Simulation summary

formula	symmetry	method	remark	E_mix (ref. Bi₄Se₅Te and Bi₄S₅Te, both C2/m) [meV atom⁻¹]
Bi₄Se₂S₃Te	No. 8	revTPSS	doubtful: it includes the strain energy of another functional's geometry	0.287
Bi4SeS4Te	Cm	HSE06 hybrid DFT	doubtful: it includes the strain energy of another functional's geometry	2.607
Bi₄Se₃S₂Te	No. 8	DFT (PBE)	doubtful: it includes the strain energy of another functional's geometry	2.410